DFT results

intermetallic CsPbBi in C222$_1$ / r2SCAN with spin-orbit coupling / spin splitting at the valence edge in r2SCAN 17 meV / Rashba coefficient of the valence edge in r2SCAN 0.45 eV Å / share of the valence edge's spins on one axis in r2SCAN 100 % / overall share of the valence edge's spins on one axis in r2SCAN 100 % / spin splitting at the conduction edge in r2SCAN 290 meV
As$_3$PS$_4$Te in P2$_1$/m / r2SCAN+D4 / net moment 0.0 μB per atom
manganese niobium tungsten oxide MnNbWO$_6$ in P4$_2$nm / PBE / density 6.90 g/cm³ / cohesive energy 6.35 eV/atom
intermetallic Ni$_5$Zn$_3$Al$_2$ in P4/mmm / r2SCAN / energy of formation -0.4 eV per atom
gadolinium platinum gold germanide Gd$_2$Pt$_3$AuGe$_4$ in P$\bar{4}$m2 / r2SCAN / largest atomic moment 7.09 μB / magnetisation 0.00 T / size of the spin polarisation at Fermi level 0.0 % / lead of parallel spins over the best other order -2 meV per magnetic atom
LiCrS2 in Pnnm / r2SCAN+rVV10 / energy of formation -1.2 eV per atom
BrF$_2$Fe in P4$_2$/mnm / r2SCAN+U / density 4.40 g/cm³ / energy above competing phases 66 meV/atom
BGa$_3$O$_6$ in P6$_3$/m / r2SCAN / net moment 0.0 μB per atom